Relaxed structures from a DFT study of Sb on P's site in Ga3AlP4 (P-43m)

They can include metastable forms and reference structures, such as a clean host or a free molecule. Learned potentials proposed many of the starting structures, and made any amorphous part.

A periodic cell (Al6Ga18P23Sb), relaxed in r2SCAN:
48
Lattice="-5.4595 -5.4595 5.4595 -5.4595 5.4595 5.4595 -5.4595 0 -10.9189" pbc="T T T"
P -6.854 1.369 -6.81
Ga -8.08 -2.609 -5.567
Al -5.437 0.026 -5.476
Ga -8.203 2.723 -5.443
Sb -9.553 -4.094 -4.102
P -6.782 -1.319 -4.094
P -9.553 1.357 -4.098
Ga -2.742 -0.009 -2.761
Ga -10.898 2.725 -2.75
Ga -5.458 -2.724 -2.728
Ga -8.187 0.005 -2.732
Ga -5.435 2.705 -2.731
Ga -11.015 -2.61 -2.625
P -4.089 -1.368 -1.372
P -12.249 1.369 -1.387
P -6.82 1.361 -1.367
P -9.548 -1.317 -1.324
P -9.551 4.053 -1.331
Ga -8.18 -2.718 0.001
Al -10.917 0.027 0.035
Al -5.458 -0.01 -0.019
Ga -8.191 2.695 0.021
P -9.538 -4.09 1.345
P -4.095 1.363 1.321
P -12.25 -1.4 1.367
P -6.821 -1.353 1.362
P -9.551 1.362 1.4
P -6.825 4.074 1.362
Ga -5.461 -2.717 2.725
Ga -8.186 -0.01 2.741
Ga -2.731 0.03 2.688
Ga -5.454 2.697 2.701
Ga -13.54 -0.103 2.841
P -6.859 -4.088 4.05
P -9.555 -1.368 4.095
P -4.09 -1.319 4.052
P -12.245 1.372 4.133
P -6.824 1.361 4.09
P -4.088 4.052 4.052
Al -5.58 5.335 5.328
Ga -8.186 -2.722 5.452
Al -10.909 -0.014 5.481
Al -5.459 0.003 5.455
Ga -8.213 2.701 5.455
P -6.858 -1.324 6.823
P -9.574 1.365 6.834
P -6.859 4.055 6.82
Ga -8.208 0.031 8.195

A periodic cell (Al6Ga18P23Sb, charge +2), relaxed in r2SCAN with forces of up to 0.15 eV/Å left:
48
Lattice="-5.4595 -5.4595 5.4595 -5.4595 5.4595 5.4595 -5.4595 0 -10.9189" pbc="T T T"
Ga -8.174 0.047 -8.197
P -9.517 4.061 -6.852
P -6.832 1.382 -6.79
Ga -8.045 -2.579 -5.558
Al -10.914 0.019 -5.456
Al -5.41 0.054 -5.446
Ga -8.193 2.704 -5.43
Sb -9.536 -4.046 -4.083
P -6.767 -1.285 -4.079
P -9.543 1.363 -4.082
Ga -5.437 -2.693 -2.726
Ga -8.176 0.015 -2.712
Ga -2.714 -0.021 -2.724
Ga -10.893 2.704 -2.734
Ga -5.415 2.698 -2.707
Ga -11.05 -2.584 -2.614
P -6.834 -4.051 -1.377
P -12.263 1.383 -1.381
P -4.08 -1.352 -1.348
P -9.543 -1.3 -1.318
P -6.809 1.376 -1.349
P -9.568 4.057 -1.313
Ga -8.18 -2.696 0.013
Al -10.92 0.048 0.031
Al -5.44 0.005 0.013
Ga -8.178 2.698 0.038
P -4.072 1.38 1.346
P -9.489 -4.071 1.382
P -12.221 -1.411 1.355
P -6.812 -1.336 1.376
P -9.556 1.381 1.406
P -6.813 4.092 1.376
Ga -5.443 -2.696 2.735
Ga -8.193 0 2.733
Ga -5.453 2.697 2.71
Ga -13.514 -0.208 2.851
P -6.802 -4.047 4.121
P -9.548 -1.349 4.1
P -4.085 -1.3 4.071
P -6.823 1.378 4.095
Al -5.603 5.246 5.337
Ga -8.192 -2.695 5.478
Al -10.925 -0.012 5.461
Ga -8.208 2.696 5.466
P -6.863 -1.286 6.83
P -9.604 1.382 6.823
P -6.868 4.05 6.867
Ga -8.218 0.053 8.194

A periodic cell (Al6Ga18P23Sb, charge +2, atomic moments summing to 1.1 μB), relaxed in r2SCAN with forces of up to 0.15 eV/Å left:
48
Lattice="-5.4595 -5.4595 5.4595 -5.4595 5.4595 5.4595 -5.4595 0 -10.9189" pbc="T T T"
P -6.881 1.358 -6.775
Ga -8.011 -2.614 -5.624
Al -5.442 0.029 -5.458
Al -10.922 -0.005 -5.449
Ga -8.225 2.725 -5.424
Sb -9.562 -4.083 -4.086
P -6.795 -1.345 -4.081
P -9.554 1.348 -4.095
Ga -2.743 -0.019 -2.761
Ga -10.88 2.725 -2.763
Ga -8.196 -0.002 -2.732
Ga -5.432 2.702 -2.72
Ga -11.074 -2.624 -2.597
P -4.086 -1.352 -1.364
P -12.232 1.348 -1.413
P -6.829 1.362 -1.38
P -6.786 -4.06 -1.332
P -9.548 -1.342 -1.338
P -9.564 4.08 -1.344
Ga -8.186 -2.718 0.011
Al -10.9 0.024 0.024
Al -5.465 -0.003 -0.012
Ga -8.168 2.704 0.017
P -12.241 -1.4 1.348
P -4.099 1.36 1.337
P -9.537 -4.087 1.356
P -1.396 -1.385 1.391
P -6.828 -1.348 1.361
P -9.545 1.373 1.383
P -6.813 4.095 1.36
Ga -5.467 -2.716 2.706
Ga -8.186 -0.001 2.733
Ga -2.742 0.033 2.71
Ga -10.885 2.74 2.734
Ga -5.47 2.694 2.699
Ga -13.459 -0.148 2.878
P -6.865 -4.058 4.053
P -9.553 -1.36 4.087
P -4.108 -1.35 4.074
P -6.815 1.363 4.1
P -4.078 4.065 4.057
Al -5.637 5.298 5.268
Ga -8.203 2.711 5.44
Ga -8.21 -2.72 5.459
Al -10.893 -0.01 5.473
P -6.866 -1.337 6.822
P -9.566 1.387 6.825
Ga -8.215 0.03 8.174

A periodic cell (Al6Ga18P23Sb, charge +4), relaxed in r2SCAN with forces of up to 0.12 eV/Å left:
48
Lattice="-5.4595 -5.4595 5.4595 -5.4595 5.4595 5.4595 -5.4595 0 -10.9189" pbc="T T T"
P -6.854 1.347 -6.809
Ga -7.997 -2.632 -5.664
Al -10.895 0.005 -5.446
Al -5.456 0.013 -5.444
Ga -8.162 2.719 -5.401
Sb -9.442 -4.464 -4.492
P -6.805 -1.362 -4.101
P -9.515 1.359 -4.11
Ga -2.822 -0.005 -2.76
Ga -10.827 2.743 -2.802
Ga -8.159 0.006 -2.75
Ga -13.602 0.103 -2.742
Ga -5.421 2.716 -2.67
Ga -11.128 -2.553 -2.531
P -12.143 1.391 -1.456
P -9.496 -1.371 -1.376
P -6.831 1.383 -1.371
P -6.802 -4.055 -1.341
P -4.119 -1.347 -1.341
P -9.57 4.069 -1.324
P -14.902 -1.143 -1.156
Ga -8.171 -2.717 0.031
Al -10.869 0.037 -0.019
Al -5.479 0.027 0.026
Ga -8.188 2.687 0.027
P -9.564 -4.056 1.346
P -12.228 -1.346 1.349
P -1.501 -1.45 1.439
P -6.825 -1.347 1.38
P -9.538 1.363 1.399
P -4.109 1.429 1.401
P -6.868 4.13 1.372
Ga -5.453 -2.706 2.708
Ga -8.188 -0.005 2.733
Ga -2.788 0.038 2.733
Ga -10.904 2.732 2.716
Ga -5.603 2.691 2.687
Ga -13.459 -0.196 2.979
P -6.903 -4.016 4.057
P -9.561 -1.331 4.112
P -4.113 -1.348 4.079
P -6.84 1.366 4.149
Al -6.004 5.127 5.183
Ga -8.245 -2.697 5.478
Al -10.924 -0.009 5.486
Ga -8.281 2.667 5.471
P -6.848 -1.343 6.807
P -9.604 1.345 6.849

A periodic cell (Al6Ga18P23Sb, charge +4, atomic moments summing to 1.1 μB), relaxed in r2SCAN with forces of up to 0.15 eV/Å left:
48
Lattice="-5.4595 -5.4595 5.4595 -5.4595 5.4595 5.4595 -5.4595 0 -10.9189" pbc="T T T"
P -6.874 1.346 -6.811
Ga -7.974 -2.544 -5.676
Al -5.449 0.029 -5.461
Al -10.915 0.022 -5.434
Ga -8.157 2.72 -5.368
Sb -9.468 -4.483 -4.476
P -6.795 -1.353 -4.085
P -9.532 1.354 -4.088
Ga -2.825 -0.007 -2.78
Ga -10.832 2.751 -2.764
Ga -8.159 0.02 -2.736
Ga -13.631 0.084 -2.735
Ga -5.401 2.698 -2.673
Ga -11.142 -2.536 -2.534
P -9.493 -1.379 -1.386
P -12.184 1.363 -1.402
P -6.819 1.376 -1.364
P -6.79 -4.065 -1.345
P -4.114 -1.345 -1.347
P -9.553 4.092 -1.335
P -14.912 -1.151 -1.134
Ga -8.173 -2.736 0.018
Al -10.85 0.009 0.01
Al -5.486 0.017 0.019
Ga -8.168 2.7 0.021
P -9.565 -4.069 1.34
P -12.172 -1.407 1.366
P -6.829 -1.357 1.367
P -9.524 1.372 1.389
P -4.115 1.418 1.394
P -6.849 4.139 1.375
P -1.478 -1.431 1.458
Ga -5.476 -2.719 2.707
Ga -8.181 -0.01 2.731
Ga -2.797 0.042 2.734
Ga -10.89 2.727 2.721
Ga -5.607 2.68 2.684
Ga -13.418 -0.188 2.903
P -6.946 -4.023 4.025
P -4.146 -1.353 4.089
P -9.555 -1.337 4.109
P -6.847 1.37 4.148
Al -6.021 5.153 5.152
Ga -8.246 -2.7 5.476
Al -10.912 -0.005 5.473
Ga -8.275 2.687 5.458
P -6.864 -1.34 6.808
P -9.595 1.362 6.852

A periodic cell (Al6Ga18P23Sb, charge +1, atomic moments summing to 0.6 μB), relaxed in r2SCAN with forces of up to 0.14 eV/Å left:
48
Lattice="-5.4595 -5.4595 5.4595 -5.4595 5.4595 5.4595 -5.4595 0 -10.9189" pbc="T T T"
P -6.847 1.37 -6.807
Ga -8.064 -2.601 -5.572
Al -5.427 0.037 -5.466
Ga -8.204 2.708 -5.444
Sb -9.55 -4.075 -4.096
P -6.777 -1.308 -4.095
P -9.552 1.355 -4.097
Ga -10.901 2.708 -2.751
Ga -5.451 -2.713 -2.734
Ga -8.187 0.003 -2.732
Ga -2.729 -0.019 -2.746
Ga -5.429 2.697 -2.727
Ga -11.037 -2.601 -2.622
P -6.813 -4.075 -1.357
P -4.088 -1.364 -1.366
P -12.26 1.37 -1.392
P -6.822 1.365 -1.369
P -9.551 -1.312 -1.326
P -9.567 4.049 -1.329
Ga -8.184 -2.71 0.001
Al -10.921 0.035 0.028
Al -5.456 -0.006 -0.012
Ga -8.188 2.692 0.023
P -4.089 1.369 1.323
P -9.515 -4.086 1.358
P -12.241 -1.411 1.351
P -6.821 -1.35 1.362
P -9.556 1.366 1.4
P -6.823 4.079 1.362
Ga -5.455 -2.71 2.723
Ga -8.19 -0.008 2.734
Ga -2.729 0.038 2.695
Ga -5.457 2.692 2.699
Ga -13.524 -0.171 2.845
P -6.833 -4.074 4.078
P -9.554 -1.363 4.09
P -4.088 -1.315 4.054
P -6.823 1.365 4.09
P -4.076 4.052 4.053
Al -5.594 5.28 5.328
Ga -8.192 -2.713 5.458
Al -10.92 -0.019 5.463
Al -5.457 0.003 5.455
Ga -8.214 2.694 5.454
P -6.864 -1.311 6.821
P -9.595 1.37 6.821
P -6.868 4.048 6.838
Ga -8.218 0.038 8.184

A periodic cell (Al12Ga36P47Sb), relaxed in r2SCAN:
96
Lattice="5.4595 10.9189 5.4595 5.4595 5.4595 -10.9189 -5.4595 10.9189 -5.4595" pbc="T T T"
Ga 0.003 13.648 -13.646
P 1.372 14.984 -12.248
Ga 2.727 8.191 -10.915
Al 0.005 10.921 -10.921
Ga 2.742 13.629 -10.901
Al 0.006 16.384 -10.918
Ga 2.731 19.111 -10.914
P 1.366 12.286 -9.565
P -1.361 15.022 -9.56
P 4.098 15.016 -9.552
P 1.365 17.749 -9.556
P 4.094 20.481 -9.551
P 4.058 9.593 -9.547
Ga 2.726 5.47 -8.186
Ga -0.001 8.194 -8.187
Ga -2.727 10.929 -8.194
Ga 2.706 10.943 -8.182
Ga 5.459 13.648 -8.186
Ga 0.024 13.656 -8.22
Ga 2.735 16.385 -8.19
Ga 5.461 19.11 -8.19
Ga 2.728 21.843 -8.186
Ga 5.354 8.303 -8.073
P -1.321 12.293 -6.861
P 4.06 6.835 -6.782
P 1.361 9.562 -6.822
P 6.825 9.601 -6.782
P 4.093 12.289 -6.818
P 1.37 15.016 -6.836
P 6.821 15.016 -6.825
P 4.102 17.747 -6.823
P 1.366 20.478 -6.824
P 6.824 20.477 -6.827
P 4.096 23.204 -6.821
Ga -2.612 13.762 -5.568
Ga 2.732 2.735 -5.46
Al -0.001 5.461 -5.455
Ga -2.727 8.188 -5.457
Al 0.002 10.924 -5.455
Ga 8.162 13.624 -5.457
Ga 2.729 13.654 -5.458
Al 0.03 16.397 -5.472
Al 5.462 16.38 -5.457
Ga 2.741 19.119 -5.463
Ga 2.7 8.197 -5.436
Al 5.447 10.937 -5.43
P 1.357 6.826 -4.095
P -1.328 9.524 -4.088
P 4.084 9.557 -4.089
Sb -4.097 12.287 -4.099
P 1.363 12.29 -4.096
P 6.805 12.287 -4.077
P 4.095 15.018 -4.094
P 9.513 14.98 -4.091
P -1.322 15.059 -4.095
P 1.384 17.747 -4.115
P 6.821 17.75 -4.095
P 4.099 20.483 -4.097
Ga 2.739 5.483 -2.755
Ga 0.003 19.083 -2.758
Ga 0.006 2.731 -2.732
Ga -2.728 5.462 -2.729
Ga 0.019 8.169 -2.719
Ga 5.462 8.195 -2.731
Ga 2.728 10.927 -2.725
Ga 0.005 13.652 -2.729
Ga 5.457 13.659 -2.719
Ga 2.733 16.384 -2.732
Ga -2.616 10.817 -2.617
P 1.373 4.135 -1.402
P -1.358 6.82 -1.36
P 4.102 6.829 -1.367
P 1.368 9.557 -1.363
P 4.095 12.288 -1.359
P 1.369 15.022 -1.366
P 6.823 15.023 -1.36
P -1.362 17.744 -1.362
P 4.098 17.744 -1.365
P 1.369 20.439 -1.407
P -1.324 12.289 -1.325
Al 0.005 5.457 0.005
Ga 2.733 8.188 -0.001
Al 0.021 10.917 0.02
Al 5.461 10.92 0.001
Ga 2.729 13.651 0.001
Al 0.003 16.378 0.002
P 1.364 6.826 1.363
P 4.095 9.557 1.361
P 1.364 12.291 1.363
P 6.824 12.289 1.36
P 4.094 15.016 1.365
P 1.365 17.748 1.363
Ga 2.731 5.465 2.73
Ga 2.714 10.922 2.714
P 4.065 12.288 4.064
Al 5.341 10.794 5.34

A periodic cell (Al6Ga18P23Sb, charge +1, net moment 1 μB), relaxed in HSE06:
48
Lattice="-5.4595 -5.4595 5.4595 -5.4595 5.4595 5.4595 -5.4595 0 -10.9189" pbc="T T T"
P -6.848 1.367 -6.801
Ga -8.049 -2.587 -5.585
Al -5.432 0.035 -5.46
Ga -8.205 2.709 -5.444
Sb -9.556 -4.046 -4.099
P -6.777 -1.311 -4.089
P -9.553 1.357 -4.098
Ga -10.902 2.709 -2.753
Ga -5.444 -2.713 -2.737
Ga -8.185 0.012 -2.731
Ga -2.726 -0.019 -2.741
Ga -5.426 2.696 -2.722
Ga -11.056 -2.587 -2.61
P -6.823 -4.073 -1.368
P -4.093 -1.36 -1.363
P -12.256 1.367 -1.395
P -6.816 1.363 -1.364
P -9.545 -1.317 -1.332
P -9.572 4.05 -1.327
Ga -8.187 -2.711 0.007
Al -10.917 0.03 0.018
Al -5.455 -0.002 -0.005
Ga -8.183 2.696 0.021
P -12.232 -1.416 1.345
P -4.088 1.365 1.335
P -9.517 -4.092 1.361
P -6.819 -1.35 1.363
P -9.558 1.364 1.387
P -6.82 4.086 1.359
Ga -5.453 -2.712 2.718
Ga -8.193 -0.005 2.728
Ga -2.73 0.031 2.703
Ga -5.462 2.696 2.7
Ga -13.515 -0.196 2.848
P -6.82 -4.074 4.09
P -9.553 -1.362 4.091
P -4.097 -1.318 4.06
P -6.826 1.361 4.086
P -4.077 4.053 4.055
Al -5.597 5.266 5.331
Ga -8.216 2.694 5.447
Ga -8.197 -2.716 5.461
Al -10.921 -0.014 5.458
Al -5.46 0.012 5.454
P -6.864 -1.311 6.813
P -9.59 1.366 6.818
P -6.872 4.044 6.837
Ga -8.215 0.034 8.182

A periodic cell (Al6Ga18P23Sb, charge +2, net moment 2 μB), relaxed in HSE06:
48
Lattice="-5.4595 -5.4595 5.4595 -5.4595 5.4595 5.4595 -5.4595 0 -10.9189" pbc="T T T"
P -6.85 -1.382 -9.526
P -6.882 1.357 -6.775
Ga -7.989 -2.596 -5.647
Al -5.449 0.03 -5.457
Ga -8.223 2.721 -5.425
Sb -9.579 -4.068 -4.072
P -6.799 -1.347 -4.074
P -9.555 1.347 -4.097
Ga -2.743 -0.02 -2.758
Ga -10.881 2.721 -2.766
Ga -8.194 0.007 -2.727
Ga -5.427 2.699 -2.718
Ga -11.096 -2.6 -2.58
P -4.086 -1.354 -1.362
P -12.228 1.344 -1.414
P -6.819 1.361 -1.373
P -6.791 -4.06 -1.336
P -9.543 -1.34 -1.336
P -9.574 4.086 -1.349
Ga -8.188 -2.719 0.015
Al -10.893 0.025 0.023
Al -5.461 -0.003 -0.009
Ga -8.165 2.707 0.011
P -12.229 -1.407 1.34
P -4.098 1.358 1.343
P -9.539 -4.094 1.355
P -6.825 -1.347 1.358
P -9.544 1.376 1.378
P -6.816 4.095 1.361
Ga -5.469 -2.718 2.7
Ga -8.188 -0.002 2.73
Ga -2.743 0.028 2.716
Ga -10.881 2.739 2.734
Ga -5.472 2.696 2.7
Ga -13.432 -0.178 2.888
P -6.854 -4.059 4.061
P -9.556 -1.358 4.091
P -4.122 -1.352 4.082
P -6.822 1.365 4.094
P -4.072 4.065 4.056
Al -5.644 5.276 5.252
Ga -8.202 2.711 5.44
Ga -8.214 -2.721 5.459
Al -10.898 -0.012 5.473
Al -5.472 0.007 5.468
P -6.87 -1.332 6.814
P -9.569 1.384 6.821
Ga -8.214 0.031 8.168

A periodic cell (Al6Ga18P23Sb, charge +4, net moment 2 μB), relaxed in HSE06:
48
Lattice="-5.4595 -5.4595 5.4595 -5.4595 5.4595 5.4595 -5.4595 0 -10.9189" pbc="T T T"
P -6.86 1.344 -6.815
Ga -7.936 -2.47 -5.711
Al -10.906 0.026 -5.434
Al -5.448 0.038 -5.442
Ga -8.145 2.693 -5.361
P -6.796 -1.341 -4.067
P -9.542 1.358 -4.085
Ga -2.827 0.011 -2.765
Ga -10.835 2.772 -2.78
Ga -8.173 0.03 -2.73
Ga -5.4 2.69 -2.654
Ga -11.193 -2.442 -2.446
P -9.496 -1.353 -1.354
P -12.179 1.378 -1.4
P -6.83 1.374 -1.353
P -6.792 -4.049 -1.336
P -4.119 -1.343 -1.349
P -9.57 4.097 -1.331
P -14.866 -1.104 -1.096
Ga -8.179 -2.731 0.038
Al -10.841 0.033 0.03
Al -5.494 0.004 0.009
Ga -8.192 2.702 0.018
Sb -14.726 0.752 0.762
P -9.573 -4.066 1.348
P -12.171 -1.403 1.366
P -6.834 -1.351 1.378
P -1.481 -1.42 1.45
P -9.524 1.375 1.404
P -4.124 1.402 1.375
P -6.868 4.148 1.363
Ga -5.703 2.585 2.593
Ga -5.483 -2.718 2.711
Ga -8.192 -0.015 2.747
Ga -2.805 0.052 2.728
Ga -10.886 2.73 2.727
Ga -13.371 -0.24 2.984
P -6.942 -4.018 4.034
P -9.558 -1.342 4.12
P -4.147 -1.344 4.083
P -6.863 1.362 4.166
Al -6.061 5.1 5.096
Ga -8.247 -2.699 5.485
Al -10.914 0.001 5.474
Ga -8.294 2.7 5.472
P -6.854 -1.335 6.809
P -9.607 1.363 6.854
Ga -8.158 0.109 8.156

A periodic cell (Al6Ga18P23Sb, charge +1, net moment 1 μB), relaxed in DD-RSH-CAM with forces of up to 0.10 eV/Å left:
48
Lattice="-5.4595 -5.4595 5.4595 -5.4595 5.4595 5.4595 -5.4595 0 -10.9189" pbc="T T T"
P -6.846 1.364 -6.798
Ga -8.045 -2.585 -5.584
Al -5.431 0.037 -5.46
Ga -8.206 2.708 -5.445
Sb -9.561 -4.052 -4.104
P -6.772 -1.305 -4.09
P -9.556 1.353 -4.101
Ga -10.902 2.709 -2.754
Ga -5.444 -2.713 -2.735
Ga -8.185 0.011 -2.731
Ga -2.727 -0.019 -2.742
Ga -5.426 2.696 -2.723
Ga -11.055 -2.584 -2.607
P -6.817 -4.075 -1.362
P -4.094 -1.357 -1.36
P -12.252 1.363 -1.392
P -6.814 1.361 -1.362
P -9.547 -1.311 -1.326
P -9.577 4.054 -1.325
Ga -8.186 -2.71 0.006
Al -10.917 0.033 0.02
Al -5.455 -0.003 -0.007
Ga -8.184 2.696 0.021
P -12.229 -1.412 1.341
P -4.091 1.361 1.329
P -9.518 -4.093 1.357
P -6.816 -1.346 1.36
P -9.561 1.363 1.387
P -6.817 4.088 1.356
Ga -5.455 -2.712 2.719
Ga -8.193 -0.006 2.729
Ga -2.73 0.031 2.702
Ga -5.462 2.694 2.697
Ga -13.511 -0.194 2.852
P -6.819 -4.079 4.092
P -9.556 -1.359 4.094
P -4.101 -1.315 4.062
P -6.823 1.358 4.089
P -4.08 4.053 4.054
Al -5.598 5.263 5.33
Ga -8.218 2.692 5.447
Ga -8.196 -2.716 5.459
Al -10.921 -0.015 5.459
Al -5.46 0.012 5.454
P -6.862 -1.308 6.809
P -9.595 1.363 6.816
P -6.872 4.044 6.834
Ga -8.216 0.034 8.183

A periodic cell (Al6Ga18P23Sb), relaxed in DD-RSH-CAM:
48
Lattice="-5.4595 -5.4595 5.4595 -5.4595 5.4595 5.4595 -5.4595 0 -10.9189" pbc="T T T"
P -6.848 1.363 -6.805
Ga -8.08 -2.609 -5.567
Al -5.438 0.027 -5.475
Ga -8.203 2.723 -5.444
Sb -9.558 -4.099 -4.107
P -6.776 -1.313 -4.1
P -9.558 1.351 -4.103
Ga -2.741 -0.01 -2.762
Ga -10.898 2.725 -2.75
Ga -5.458 -2.723 -2.728
Ga -8.187 0.004 -2.732
Ga -5.435 2.705 -2.731
Ga -11.015 -2.61 -2.626
P -4.095 -1.362 -1.366
P -12.243 1.364 -1.382
P -6.814 1.355 -1.362
P -9.554 -1.311 -1.317
P -9.557 4.059 -1.324
Ga -8.18 -2.719 0
Al -10.918 0.028 0.035
Al -5.458 -0.009 -0.018
Ga -8.191 2.695 0.021
P -9.543 -4.096 1.34
P -4.1 1.358 1.316
P -12.244 -1.395 1.361
P -6.815 -1.348 1.356
P -9.556 1.356 1.395
P -6.819 4.08 1.356
Ga -5.461 -2.716 2.725
Ga -8.186 -0.011 2.741
Ga -2.731 0.03 2.688
Ga -5.454 2.697 2.701
Ga -13.54 -0.104 2.841
P -6.853 -4.094 4.055
P -9.561 -1.362 4.101
P -4.097 -1.313 4.058
P -12.239 1.367 4.138
P -6.818 1.355 4.095
P -4.094 4.058 4.058
Al -5.58 5.336 5.329
Ga -8.186 -2.723 5.452
Al -10.91 -0.013 5.482
Al -5.459 0.005 5.456
Ga -8.213 2.7 5.455
P -6.852 -1.319 6.817
P -9.58 1.36 6.829
P -6.853 4.06 6.814
Ga -8.208 0.03 8.195

A periodic cell (Al6Ga18P23Sb, charge +2, net moment 2 μB), relaxed in DD-RSH-CAM:
48
Lattice="-5.4595 -5.4595 5.4595 -5.4595 5.4595 5.4595 -5.4595 0 -10.9189" pbc="T T T"
P -6.882 1.351 -6.771
Ga -7.985 -2.597 -5.645
Al -5.449 0.032 -5.456
Ga -8.224 2.721 -5.425
Sb -9.583 -4.076 -4.08
P -6.793 -1.341 -4.077
P -9.558 1.342 -4.099
Ga -2.744 -0.019 -2.76
Ga -10.881 2.721 -2.767
Ga -8.194 0.006 -2.727
Ga -5.428 2.7 -2.718
Ga -11.096 -2.601 -2.577
P -4.087 -1.35 -1.359
P -12.224 1.338 -1.412
P -6.817 1.359 -1.371
P -6.784 -4.061 -1.329
P -9.545 -1.336 -1.331
P -9.579 4.091 -1.347
Ga -8.187 -2.718 0.015
Al -10.892 0.026 0.023
Al -5.462 -0.003 -0.011
Ga -8.165 2.709 0.01
P -12.227 -1.403 1.335
P -4.101 1.353 1.339
P -9.542 -4.094 1.352
P -1.389 -1.379 1.391
P -6.823 -1.343 1.355
P -9.546 1.375 1.376
P -6.812 4.098 1.359
Ga -5.47 -2.718 2.7
Ga -8.188 -0.001 2.73
Ga -2.745 0.026 2.716
Ga -10.881 2.74 2.735
Ga -5.471 2.694 2.698
Ga -13.429 -0.175 2.889
P -6.854 -4.061 4.062
P -9.559 -1.354 4.093
P -4.126 -1.352 4.087
P -6.818 1.363 4.098
P -4.074 4.066 4.057
Al -5.646 5.274 5.25
Ga -8.203 2.71 5.441
Ga -8.215 -2.721 5.458
Al -10.897 -0.012 5.475
Al -5.472 0.006 5.468
P -6.866 -1.33 6.81
P -9.572 1.381 6.82
Ga -8.213 0.031 8.168

A periodic cell (Al6Ga18P23Sb, charge +4, net moment 2 μB), relaxed in DD-RSH-CAM with forces of up to 0.17 eV/Å left:
48
Lattice="-5.4595 -5.4595 5.4595 -5.4595 5.4595 5.4595 -5.4595 0 -10.9189" pbc="T T T"
P -6.86 1.329 -6.815
Ga -7.938 -2.483 -5.695
Al -10.907 0.026 -5.429
Al -5.449 0.036 -5.443
Ga -8.155 2.699 -5.373
Sb -9.348 -4.67 -4.653
P -6.783 -1.339 -4.064
P -9.54 1.351 -4.089
Ga -2.837 0.008 -2.779
Ga -13.619 0.089 -2.752
Ga -10.834 2.76 -2.77
Ga -8.165 0.03 -2.73
Ga -5.403 2.701 -2.66
Ga -11.166 -2.488 -2.486
P -9.49 -1.363 -1.368
P -12.184 1.36 -1.39
P -6.821 1.376 -1.352
P -6.781 -4.049 -1.333
P -4.117 -1.333 -1.339
P -9.573 4.101 -1.325
P -14.902 -1.121 -1.11
Ga -8.169 -2.725 0.032
Al -10.837 0.02 0.017
Al -5.488 0.017 0.016
Ga -8.175 2.706 0.024
P -9.577 -4.058 1.332
P -12.176 -1.396 1.346
P -6.824 -1.343 1.372
P -9.524 1.367 1.391
P -4.129 1.413 1.385
P -6.854 4.158 1.365
P -1.485 -1.429 1.464
Ga -5.663 2.638 2.643
Ga -5.481 -2.719 2.705
Ga -8.175 -0.001 2.744
Ga -2.815 0.046 2.734
Ga -10.876 2.729 2.727
Ga -13.374 -0.228 2.971
P -6.949 -4.017 4.027
P -4.158 -1.353 4.097
P -9.557 -1.326 4.112
P -6.848 1.37 4.176
Al -6.085 5.098 5.099
Ga -8.255 -2.697 5.479
Al -10.909 0.002 5.471
Ga -8.296 2.692 5.47
P -6.849 -1.342 6.797
P -9.604 1.349 6.856

A periodic cell (Al6Ga18P23Sb, charge +1, atomic moments summing to 0.6 μB), relaxed in HSE06:
48
Lattice="-5.4595 -5.4595 5.4595 -5.4595 5.4595 5.4595 -5.4595 0 -10.9189" pbc="T T T"
P -6.847 1.368 -6.802
Ga -8.055 -2.593 -5.58
Al -5.433 0.034 -5.46
Ga -8.205 2.709 -5.445
Sb -9.556 -4.047 -4.096
P -6.779 -1.313 -4.09
P -9.553 1.358 -4.098
Ga -10.903 2.71 -2.753
Ga -5.444 -2.715 -2.737
Ga -8.184 0.011 -2.732
Ga -2.727 -0.018 -2.742
Ga -5.428 2.697 -2.724
Ga -11.051 -2.592 -2.615
P -6.822 -4.074 -1.367
P -4.094 -1.36 -1.363
P -12.256 1.369 -1.393
P -6.816 1.363 -1.364
P -9.545 -1.319 -1.334
P -9.571 4.052 -1.329
Ga -8.187 -2.712 0.006
Al -10.917 0.029 0.017
Al -5.455 -0.002 -0.004
Ga -8.184 2.696 0.021
P -12.234 -1.414 1.346
P -4.087 1.366 1.336
P -9.518 -4.092 1.36
P -6.82 -1.351 1.363
P -9.559 1.363 1.386
P -6.821 4.086 1.359
Ga -5.453 -2.713 2.719
Ga -8.193 -0.005 2.728
Ga -2.729 0.031 2.704
Ga -5.462 2.697 2.7
Ga -13.518 -0.19 2.845
P -6.821 -4.075 4.09
P -9.553 -1.362 4.091
P -4.096 -1.319 4.061
P -6.826 1.361 4.086
P -4.078 4.055 4.055
Al -5.592 5.272 5.335
Ga -8.216 2.695 5.447
Ga -8.197 -2.717 5.461
Al -10.92 -0.015 5.459
Al -5.46 0.011 5.455
P -6.863 -1.312 6.814
P -9.589 1.366 6.819
P -6.871 4.046 6.835
Ga -8.213 0.034 8.183

A periodic cell (Al6Ga18P23Sb), relaxed in HSE06 with forces of up to 0.12 eV/Å left:
48
Lattice="-5.4595 -5.4595 5.4595 -5.4595 5.4595 5.4595 -5.4595 0 -10.9189" pbc="T T T"
P -6.854 1.369 -6.81
Ga -8.08 -2.609 -5.567
Al -5.437 0.026 -5.476
Ga -8.203 2.723 -5.443
Sb -9.553 -4.094 -4.102
P -6.782 -1.319 -4.094
P -9.553 1.357 -4.098
Ga -2.742 -0.009 -2.761
Ga -10.898 2.725 -2.75
Ga -5.458 -2.724 -2.728
Ga -8.187 0.005 -2.732
Ga -5.435 2.705 -2.731
Ga -11.015 -2.61 -2.625
P -4.089 -1.368 -1.372
P -12.249 1.369 -1.387
P -6.82 1.361 -1.367
P -9.548 -1.317 -1.324
P -9.551 4.053 -1.331
Ga -8.18 -2.718 0.001
Al -10.917 0.027 0.035
Al -5.458 -0.01 -0.019
Ga -8.191 2.695 0.021
P -9.538 -4.09 1.345
P -4.095 1.363 1.321
P -12.25 -1.4 1.367
P -6.821 -1.353 1.362
P -9.551 1.362 1.4
P -6.825 4.074 1.362
Ga -5.461 -2.717 2.725
Ga -8.186 -0.01 2.741
Ga -2.731 0.03 2.688
Ga -5.454 2.697 2.701
Ga -13.54 -0.103 2.841
P -6.859 -4.088 4.05
P -9.555 -1.368 4.095
P -4.09 -1.319 4.052
P -12.245 1.372 4.133
P -6.824 1.361 4.09
P -4.088 4.052 4.052
Al -5.58 5.335 5.328
Ga -8.186 -2.722 5.452
Al -10.909 -0.014 5.481
Al -5.459 0.003 5.455
Ga -8.213 2.701 5.455
P -6.858 -1.324 6.823
P -9.574 1.365 6.834
P -6.859 4.055 6.82
Ga -8.208 0.031 8.195
